Simulation summary

With HISS, we obtain for a (10-10)-oriented surface of Ti$_6$N$_2$O [P-31m] (film 13.4 angstroms in thickness) an electron work function of 2.91 eV.
With HSE12s, we obtain for a (001)-oriented surface of CuAg$_2$Co$_2$ [C2/m] (film 5.5 angstroms in thickness) (remark: doubtful) an electron work function of 4.23 eV.